Calculated properties

DFT-PBEsol run on tetragonal (P42/nmc) Hf0.5Zr0.5O2 with Ti on 18.8% of the cation sites, stress-free, one quasi-random Hf13Zr13Ti6O64 cell (remark: the same calculation in r2SCAN+rVV10 missed its lab check; the tetragonal cell is distorted, and is tetragonal only on average; the cell is held, and may deform if free) finished: mean static permittivity (at fixed strain) = 45.1, lowest principal static permittivity (at fixed strain) = 21.5, middle principal static permittivity (at fixed strain) = 37.0, highest principal static permittivity (at fixed strain) = 76.7
r2SCAN+rVV10 run on yttrium and niobium co-doped tetragonal-phase ZrO2 (P42/nmc), at 12.5% and 12.5% of cation sites, respectively, stress-free, Zr24Y4Nb4O64 SQS supercell, one configuration (remark: this method missed its lab check) finished: mean static permittivity (at fixed strain) = 35.6, lowest principal static permittivity (at fixed strain) = 22.7, middle principal static permittivity (at fixed strain) = 40.5, highest principal static permittivity (at fixed strain) = 43.5
DFT-PBEsol run on rutile TiO2 supercell (16 formula units) containing 1 oxygen vacancy and 2 Al substituting for Ti, lowest arrangement found, (101) film at 0% biaxial strain, space group Cm, the ideal rutile cell's axes, single domain at 0 K and fixed strain (remark: the same calculation in r2SCAN+rVV10 missed its lab check; functionals give different space groups; for one orientation of the dopants; the cell is polar, so this may be a frozen ferroelectric's response; undoped rutile TiO2 comes out much too soft) finished: mean static permittivity = 171, static permittivity normal to the film = 252, static permittivity along a = 115, static permittivity along b = 115, static permittivity along c = 284
DFT-PBEsol run on polar orthorhombic (Pca21) Hf0.5Zr0.5O2 with Y on 6.25% of the cation sites and compensating vacancies on 1.56% of the O sites, film orientation (001), -1% biaxial strain, Hf15Zr15Y2O63 simulation cell, one quasi-random structure (remark: not checked against measurements) finished: mean static permittivity (at fixed strain) = 23.3, static permittivity normal to the film (at fixed strain) = 25.1, mean optical permittivity = 5.24, static permittivity along the long axis a (at fixed strain) = 20.3, static permittivity along b (at fixed strain) = 24.6, static permittivity along the polar axis c (at fixed strain) = 25.1
DFT (LDA) run on tetragonal ZrO2 (P42/nmc), 0% biaxial strain relative to the polar phase's (011) plane, lowest-energy orientation for this phase (remark: the same calculation in r2SCAN+rVV10 missed its lab check) finished: mean static permittivity (at fixed strain) = 45.6, static permittivity normal to the film (at fixed strain, with its fourfold axis in the film's plane) = 58.6, lowest principal static permittivity (at fixed strain) = 19.4, middle principal static permittivity (at fixed strain) = 58.6, highest principal static permittivity (at fixed strain) = 58.9
r2SCAN+rVV10 run on charge-compensated Ga-doped tetragonal ZrO2 (P42/nmc) with Ga on 6.25% of cation sites and vacancies on 1.56% of O sites, +1% biaxial strain relative to the polar phase's (001) plane, lowest-energy orientation for this phase, one Zr30Ga2O63 SQS cell (remark: this method missed its lab check; the tetragonal cell is distorted, and is tetragonal only on average; functionals disagree widely) finished: mean static permittivity (at fixed strain) = 40.2, static permittivity normal to the film (at fixed strain, with its fourfold axis in the film's plane) = 50.7, lowest principal static permittivity (at fixed strain) = 18.6, middle principal static permittivity (at fixed strain) = 48.8, highest principal static permittivity (at fixed strain) = 53.3
DFT-PBEsol run on polar orthorhombic (Pca21) ZrO2 with Sn on 25% of the cation sites, stress-free, Zr24Sn8O64 SQS supercell, one configuration finished: mean static permittivity (at fixed strain) = 26.6, static permittivity along the long axis a (at fixed strain) = 20.4, static permittivity along b (at fixed strain) = 27.9, static permittivity along the polar axis c (at fixed strain) = 31.7
r2SCAN+rVV10 with PBEsol's Born charges and ε∞ run on perovskite SrTiO3 with 1 Sn for Ti in 8 formula units, stress-free, space group R3, pseudocubic axes a ≤ b ≤ c, single domain at 0 K and fixed strain (remark: this method missed its lab check; the cell is polar, so this may be a frozen ferroelectric's response; omits the quantum motion that keeps real SrTiO3 non-polar) finished: mean static permittivity = 153, static permittivity along a = 153, static permittivity along b = 153, static permittivity along c = 153